First-principles data

| compound | space group | case | theory | remark | result |
|---|---|---|---|---|---|
| La2Ni2GeSi | P4mm | - | DFT-LDA | - | density of states within about 0.4 eV of the Fermi energy 0.815 states/eV per atom |
| Zn3MgS2TeSe | Pm, #6 | - | GGA-PBEsol | - | V/N 22.8 Å^3/atom |
| RhPoBr | C2/m, #12 | nanosheet, 2-layer slab | optB88-vdW | - | ionization energy 5.03 eV |
| PdAu2Al6 | Immm | (001) surface, 6.3 Å film | HSE | - | vacuum work function 4.52 eV |
| TaS2H | R3m, #160 | point defect Se_S (site 1 of 2), substitution level 1/14 | rev-vdW-DF2 | - | substitutional energy 0.47 eV |
| GaAl5PAs2Sb3 | Cm, #8 | - | MACE-MPA-0 (machine-learned potential) | - | V/N 25.8 Å^3/atom |
| MnCrSc2CSi2 | Cm, #8 | - | r²SCAN | doubtful | magnetic moment 0.04 μB per atom |
| Ga2Pt2Mg | Pmmn, #59 | - | WC | - | density of states within about 0.4 eV of the Fermi energy 0.341 states/eV per atom |